Task: estimate the PET-MAD-S 1.6 (machine-learned potential) result for SnInCu4 in F-43m.
Answer: aggregate compressional wave velocity V_P 3.889 km/s, shear sound speed (polycrystalline) 1.829 km/s and Debye temperature from elastic constants 248.8 K

Task: estimate the PBEsol result for ZnRu3 in P-6m2 (biaxial ε_∥ = +1%, (10-10) plane).
Answer: lowest optical phonon frequency at Γ (imaginary shown as negative) 92.34 cm-1

Task: estimate the PET-OMAD-S (machine-learned potential) result for W2VC2N in Amm2.
Answer: ΔH_f -0.51 eV/atom

Q: What does r²SCAN give for Hf3MgN in Pm-3m (remark: without LO-TO splitting)?
A: The ω_max(Γ) is 528 cm-1.

Task: estimate the r²SCAN result for Ca2Sr3BaO6 in C2/m.
Answer: mass per unit volume 4.755 g/cm^3, average nearest-neighbor distance ⟨d_NN⟩ 2.447 Å, unit cell dimension a 11.41 Å, b 5.139 Å, cell parameter along the c axis 7.233 Å and cell angle beta (conventional cell) 108.3 deg

Task: estimate the PBEsol result for cubic CaF2 (uniaxial [110] strain of +0.75%).
Answer: lowest optical phonon frequency at Γ (imaginary shown as negative) 241.5 cm-1, mean κ_lat (T = 300 K) 8.388 W/(m·K) and isotopically pure lattice thermal conductivity κ_pure at room temperature, averaged over x, y and z 8.424 W/(m·K)
Experimentally, unstrained CaF2 (cubic, Fm-3m) has a thermal conductivity of 10 W/(m K).

Q: What does SevenNet-l3i5 (machine-learned potential) give for MgCu2SiO4 in C2/m (remark: without LO-TO splitting)?
A: The ω_max(Γ) is 755 cm-1.

Q: What does optB88-vdW give for SrNa4P2 in R-3m?
A: The direction-averaged hole mass m_h (harmonic mean) is 0.681 m_0.

Task: estimate the PBEsol result for tetragonal WO3 in P4/ncc.
Answer: computed band-gap energy 1.03 eV
As measured, WO3 (monoclinic, P21/c) has a band gap of 2.8 eV.

Task: estimate the HSE06+BSE result for AlTaF6 in Fm-3m.
Answer: binding energy E_bind of the lowest momentum-direct exciton 1.570 eV, lowest bright exciton energy 2.766 eV and BSE refractive index at 589 nm 1.746

Q: What does HSE06 give for AlW2C in P6_3/mmc (biaxial ε_∥ = -2.25%, (10-10) plane)?
A: The volume is 12.8 Å³/atom.

Task: estimate the PBEsol result for AlGaPbO4 in P4/nbm (remark: without LO-TO splitting).
Answer: ω_max(Γ) 762 cm-1